Computed values

SnCdAsSb in I212121, No. 24 by PET-OMAD-S (machine-learned potential) => mean atomic volume 31.0 Å³ per atom
Ti2S3 in C2/m, No. 12 by r2SCAN => mean atomic volume 17.5 Å³ per atom
Mo2O2IBr3 in P1 by LDA (remark: doubtful) => mean atomic volume 20.7 Å³ per atom
Mg2SrN2 in P-3m1, No. 164, biaxial ε_∥ = +1%, (0001) plane by PET-OMAD-S+D3(BJ) (machine-learned potential) => mean atomic volume 14.0 Å³ per atom